First-principles data

Formula; Space group; Case; Functional; Result
trigonal AlTiTe₃Cl(0001) surface; P3̄m1; -; r2SCAN; adsorption energy of H₂O calculated with the r²SCAN functional -0.46 eV
monoclinic Co₂₄OsPt₂₃(311) surface; Cm; -; r2SCAN; "adsorption energy of H₂O calculated with the r²SCAN functional -0.54 eV; adsorption energy of NH₃ calculated with the r²SCAN functional -1.21 eV; ΔE_ad(H₂O) − ΔE_ad(NH₃) from DFT with r²SCAN 0.66 eV"
MnP-type RhGe(011) surface; -; slab: large; r2SCAN; "adsorption energy of H₂O calculated with the r²SCAN functional -0.34 eV; adsorption energy of NH₃ calculated with the r²SCAN functional -0.69 eV; ΔE_ad(H₂O) − ΔE_ad(NH₃) from DFT with r²SCAN 0.35 eV"
monoclinic RhPt₅Ge₂(110) surface; Cm; slab: large; r2SCAN; "adsorption energy of H₂O calculated with the r²SCAN functional -0.57 eV; adsorption energy of NH₃ calculated with the r²SCAN functional -1.12 eV; ΔE_ad(H₂O) − ΔE_ad(NH₃) from DFT with r²SCAN 0.56 eV"
L10 NiPt; P4/mmm; (101) surface, slab: large; r2SCAN; "adsorption energy of H₂O calculated with the r²SCAN functional -0.55 eV; adsorption energy of NH₃ calculated with the r²SCAN functional -0.92 eV; ΔE_ad(H₂O) − ΔE_ad(NH₃) from DFT with r²SCAN 0.36 eV"
orthorhombic MoOsB₄(011) surface; Pmmn; -; r2SCAN; "adsorption energy of H₂O calculated with the r²SCAN functional -0.97 eV; adsorption energy of NH₃ calculated with the r²SCAN functional -1.41 eV; ΔE_ad(H₂O) − ΔE_ad(NH₃) from DFT with r²SCAN 0.44 eV"
orthorhombic Co₃Ni(100) surface; Pmma; slab: large; r2SCAN; "adsorption energy of H₂O calculated with the r²SCAN functional -0.43 eV; adsorption energy of NH₃ calculated with the r²SCAN functional -0.84 eV; ΔE_ad(H₂O) − ΔE_ad(NH₃) from DFT with r²SCAN 0.41 eV"
MoIrPt2; C2/m; (001) surface, slab: large; r2SCAN; "adsorption energy of H₂O calculated with the r²SCAN functional -0.63 eV; adsorption energy of NH₃ calculated with the r²SCAN functional -1.26 eV; ΔE_ad(H₂O) − ΔE_ad(NH₃) from DFT with r²SCAN 0.63 eV"
tetragonal Co₁₆OsPt₁₅(111) surface; P4/mmm; slab: large; r2SCAN; "adsorption energy of H₂O calculated with the r²SCAN functional -0.66 eV; adsorption energy of NH₃ calculated with the r²SCAN functional -1.32 eV; ΔE_ad(H₂O) − ΔE_ad(NH₃) from DFT with r²SCAN 0.66 eV"